First-principles data

Calculations on the reaction O-V(NEtMe)3* → O-VH(NEtMe)2* + MeN=CHMe (β-hydride elimination; following O-H* + V(NEtMe)4 → O-V(NEtMe)3* + HNEtMe; the grafted V is bonded to one O of the surface) on α-cristobalite SiO2(101) with 4.9 single silanols per nm² (1.63 nm² cell) with r2SCAN+rVV10 yield a new V-H bond length in the product of 1.69 Å.